DFT results

compound & symmetry & theory & remark & formation energy per atom [eV per atom] \\
\hline
tetragonal KSe₈ & I4̄m2 & PBEsol & doubtful: it relaxed to a cell whose proportions differ from the given one's by over 8% & -0.07 \\
Ba2Al3InSe4Te4 & Pm & r2SCAN & - & -1.23 \\